DFT results

interstitial hydrogen in low-density amorphous InGaZnO4 (5.24 g/cm³), averaged over 3 sites with the hydroxyl O coordinated by 1 In and 1 Ga, EF at the CBM, referenced to ½H2; HSE06 (remark: a learned potential made the glass; not checked against measurements); formation energy (charge +1): -0.60 eV
atomic H on O-precovered Mo(110) (6.2 O/nm²), in-plane cell area 1.12 nm²; optB88-vdW//rev-vdW-DF2 (remark: the same calculation in rev-vdW-DF2 missed its lab check on clean surfaces); formation energy (against H2(g)): -0.47 eV; change in adsorption energy from the clean surface (positive if weaker): 0.20 eV
CH2CHCH adsorbed on the Ru(0001) surface; optB88-vdW//rev-vdW-DF2 (remark: the same calculation in rev-vdW-DF2 missed its lab check); formation energy (against CH4(g) and H2(g)): 2.09 eV
CHCCC* on Al-terminated θ-CuAl2(001); r2SCAN+rVV10//rev-vdW-DF2 (remark: the same calculation in rev-vdW-DF2 missed its lab check); formation energy (against CH4(g) and H2(g)): 6.68 eV
RhCl(PF3) adsorbed on the Rh(211) surface; rev-vdW-DF2 (remark: this method missed its lab check; some starts fell apart, so it may be short-lived); formation energy (against Rh(s), HCl(g), HF(g), PH3(g) and H2(g)): -4.20 eV
CH2NCH2 adsorbed on NiSi(111) exposing both Ni and Si atoms; optB88-vdW//rev-vdW-DF2 (remark: the same calculation in rev-vdW-DF2 missed its lab check); formation energy (against CH4(g), NH3(g) and H2(g)): 1.14 eV